Calculated properties

Cu in No. 225, substitutional Ti-Ti pair on Cu sites, 108-site supercell, 3.56 Å apart, on lattice sites 3.57 Å apart, sharing 4 host neighbours | DFT-r2SCAN | magnetic moment on the Ti atom: 0.00 μ_B
RuAl in No. 221, substitutional Ti on the Al site at the [001](110) unstable stacking fault | DFT-r2SCAN (remark: this method probably overstates the magnetism) | m_Ti at the fault-plane nearest site: 0.06 μ_B | μ(Ti) far from the fault: 0.00 μ_B